{"compound": "clean Si(111)-2×2 with adatoms", "system": "reaction SiHCl3(g) → SiCl3* + H* (dissociative adsorption; SiCl3 goes to the Si rest atom and H to the Si adatom) at an adatom and the nearest rest atom (bare Si and bare Si), 1.54 nm² cell", "method": "transition-state theory on HSE06-D3(BJ)//r2SCAN+rVV10", "remark": "r2SCAN+rVV10 missed its lab check on barriers; a barrierless path may exist", "log10 of the gas-surface reaction rate per available site (s⁻¹) at a reactant partial pressure of 1 Torr and 400 °C": 2.6, "log10 of the gas-surface reaction rate per available site (s⁻¹) at a reactant partial pressure of 1 Torr and 600 °C": 2.4, "log10 of the gas-surface reaction rate per available site (s⁻¹) at a reactant partial pressure of 1 Torr and 800 °C": 2.2, "log10 of the gas-surface reaction rate per available site (s⁻¹) at a reactant partial pressure of 1 Torr and 1000 °C": 2.2, "log10 surface reaction rate constant (s⁻¹, from the adsorbed state, 400 °C)": 9.4, "log10 surface reaction rate constant (s⁻¹, from the adsorbed state, 600 °C)": 9.9}
{"compound": "freestanding (111) membrane of 3 cation layers taken from the rhombohedral R3 polymorph of HfO2", "system": "bare slab, face polarity assigned from the unrelaxed cut, indices in the 5.1 × 5.1 × 5.1 Å basis", "method": "r2SCAN+rVV10", "remark": "not checked against measurements; the film left that phase as it relaxed, and what it became depends on the search", "layer-averaged bond length for cation layer 1 (layer 1 at the positive polar face) [Å]": 2.165, "layer-averaged bond length for cation layer 2 (layer 1 at the positive polar face) [Å]": 2.159, "layer-averaged bond length for cation layer 3 (layer 1 at the positive polar face) [Å]": 2.165}
{"compound": "RhAl", "space_group": "Pm-3m", "system": "O trapped at a vacancy of Al", "method": "DFT-r2SCAN", "remark": "not checked against measurements", "log₁₀ cv for 50% O trapping at 100 °C (cv in vacancies per host atom)": -3.8, "log₁₀ cv for 50% O trapping at 400 °C (cv in vacancies per host atom)": -2.6, "log₁₀ cv for 50% O trapping at 800 °C (cv in vacancies per host atom)": -2.1}
{"compound": "gas-phase reaction PbH2 → Pb + H2", "method": "transition-state theory on r2SCAN-D4//PBE0-D3(BJ)", "remark": "not checked against measurements; the products need a change of spin", "base-10 logarithm of the high-pressure limiting rate constant (in s⁻¹) at 200 °C": 4.0, "base-10 logarithm of the high-pressure limiting rate constant (in s⁻¹) at 300 °C": 5.6, "base-10 logarithm of the high-pressure limiting rate constant (in s⁻¹) at 400 °C": 6.7}
{"compound": "beta-silicon nitride", "system": "arsenic substituting for silicon (As_{Si}), spin-polarized, total moment 0 μB at charge state -1 and 1 μB at charge state -2", "method": "DFT-r2SCAN", "remark": "it has rearranged away from the named sites; one charge is never the lowest (negative U)", "mass-weighted displacement ΔQ between charge states -1 and -2 [amu^½ Å]": 3.27, "largest single-atom relaxation between charge states -1 and -2 [Å]": 0.34}
{"compound": "dissociation of adsorbed SiF3N(CH3)2 into SiF2N(CH3)2* and F* on Si-terminated C54 TiSi2(111)", "method": "rev-vdW-DF2", "remark": "not checked against measurements", "energy of reaction with all species adsorbed separately [eV]": -0.39}
{"compound": "[Pd(NH2OH)(H2O)3]²⁺(aq) ⇌ [Pd(NH2OH)(OH)(H2O)2]⁺(aq) + H⁺(aq)", "system": "ligand, in any protonation state: hydroxylamine", "method": "ωB97M-V/SMD//B3LYP-D4 with 12 explicit outer waters plus a DLPNO-CCSD(T) correction found without them", "remark": "the same calculation in ωB97M-V/SMD missed its lab check; the method's mean absolute error on like measurements is 1.9 log units; a structure keeps a stray imaginary mode", "pK_a at 25 °C": 1.6}
{"compound": "baddeleyite (zirconia)", "system": "oxygen-site vacancy (V_{O}), lowest formation energy configuration for each q", "method": "DFT-HSE06", "remark": "the supercell may bias an open shell's anisotropy; not checked against measurements", "E_f(strained) − E_f(unstrained) for q = +1 at EF = E_VBM, hydrostatic ΔV/V0 = -1.5% [meV]": -29, "E_f(strained) − E_f(unstrained) for q = +1 at EF = E_VBM, hydrostatic ΔV/V0 = +1.5% [meV]": 14, "change in defect formation energy at -2% biaxial strain in the (001) plane for charge state +1, with the Fermi level at the VBM [meV]": -159, "change in defect formation energy at +2% biaxial strain in the (001) plane for charge state +1, with the Fermi level at the VBM [meV]": 41, "strain-induced shift in formation energy for charge state q = +1 with EF at the valence band maximum, uniaxial stress along [100], ε = -1% [meV]": -32, "strain-induced shift in formation energy for charge state q = +1 with EF at the valence band maximum, uniaxial stress along [100], ε = +1% [meV]": 28}
{"compound": "gas-phase reaction TeCl(NCO) → TeCl + NCO", "method": "a collision-limit estimate on CCSD(T)//PBE0-D3(BJ)", "remark": "not checked against measurements; spin-orbit coupling is treated only roughly", "log10 of an upper bound on the high-pressure rate constant in s⁻¹ at 200 °C": -9.7, "log10 of an upper bound on the high-pressure rate constant in s⁻¹ at 300 °C": -5.0, "log10 of an upper bound on the high-pressure rate constant in s⁻¹ at 400 °C": -1.8}
{"compound": "isolated slab with 5 metal-atom layers built from bulk P21/c Hf0.5Zr0.5O2 in the (010) orientation", "system": "Hf and Zr ordered on alternating planes, unpassivated", "method": "r2SCAN+rVV10", "remark": "this method missed its lab check; it may have no barrier to the lower form; only metastable", "deviation of the cation interplanar spacing d_1,2 from its bulk value (planes indexed from the higher-vacuum-level surface) [%]": -7.9, "deviation of the cation interplanar spacing d_2,3 from its bulk value (planes indexed from the higher-vacuum-level surface) [%]": 1.6, "deviation of the cation interplanar spacing d_3,4 from its bulk value (planes indexed from the higher-vacuum-level surface) [%]": 0.2, "deviation of the cation interplanar spacing d_4,5 from its bulk value (planes indexed from the higher-vacuum-level surface) [%]": 0.3}
{"compound": "low-density amorphous InGaZnO4 (5.24 g/cm³)", "system": "O atom (bonded to 1 In and 3 Zn; 3.53 Å from the defect) at an O vacancy (charge 0; the missing O was bonded to 2 In and 2 Zn; nearest metals In at 1.8 Å, In at 2.2 Å, Zn at 2.5 Å and Zn at 2.6 Å)", "method": "DFT-r2SCAN", "remark": "not checked against measurements; a learned potential made the glass; with the core hole its sign may differ", "initial-state chemical shift of the O 1s binding energy from its mean in the defect-free film [eV]": 0.74, "initial-state ΔBE(O 1s) vs. the same atom without the defect [eV]": -0.05}
{"compound": "GB diffusion of H in the Σ5 (210)[001] symmetric tilt GB of fcc Rh", "method": "DFT-PBEsol", "remark": "the same calculation in r2SCAN missed its lab check", "segregation energy relative to the most stable site in bulk Rh (negative = favourable) [eV]": -0.47}
{"compound": "gas-phase dissociative electron attachment e⁻ + Y(MeCp)2 → Y(MeCp) + MeCp⁻", "method": "PBE0-D3(BJ)//ωB97X-D3(BJ)", "remark": "not checked against measurements; a ground state's spin is unsure", "thermochemical threshold at 0 K [eV]": 2.63}
{"compound": "cubic purple plague", "space_group": "Fm-3m", "system": "hydrogen interstitial migration, tunneling neglected", "method": "r2SCAN + harmonic transition-state theory", "remark": "not checked against measurements; rough, as the barrier is comparable to kT", "log₁₀[D(100 °C)/(m² s⁻¹)]": -8.1, "log₁₀[D(400 °C)/(m² s⁻¹)]": -7.9, "log₁₀[D(800 °C)/(m² s⁻¹)]": -7.8, "effective activation energy of diffusivity, −kB d(ln D)/d(1/T), at 400 °C [eV]": 0.03, "log₁₀ of the diffusivity prefactor in m²/s at 400 °C": -7.6}
{"compound": "amorphous oxide with a metal composition of In:Ga:Zn = 5:1:6", "system": "In atom (with a share of the trapped electrons; neighbours O at 2.15, 2.21, 2.24 and 2.26 Å; nearest metal Zn at 2.72 Å; 4.64 Å from the defect) at an O vacancy holding one H (charge -1; as H on metal; the missing O was bonded to 1 In, 1 Ga and 2 Zn; nearest metals Zn at 1.9 Å, Ga at 1.9 Å, In at 2.2 Å, Zn at 2.3 Å and Zn at 3.4 Å)", "method": "DFT-r2SCAN", "remark": "not checked against measurements; a learned potential made the glass; it may ionize in a larger cell; metals trap two of the electrons, and in HSE06 such forms are almost never as stable as charge +1; without the cell's charged background, about 0.2 eV higher per unit of positive charge; with the core hole its sign may differ", "initial-state chemical shift of the In 1s binding energy from its mean in the defect-free film [eV]": 0.23, "initial-state ΔBE(In 1s) vs. the same atom without the defect [eV]": 0.19}
{"compound": "process TiHF(g) + e⁻ → TiF(g) + H⁺(g) + 2e⁻", "method": "PBE0-D3(BJ)//ωB97X-D3(BJ)", "remark": "not checked against measurements", "thermochemical threshold at 0 K [eV]": 16.30}